{"formula": "ZnAgCaSi2", "sg": "I-4m2", "case": "ε_biax = -1.5% in the (001) plane", "xc": "PBEsol+SOC", "D(E) averaged from about 0.2 eV below to about 0.2 eV above E_F [states/eV per atom]": 0.195}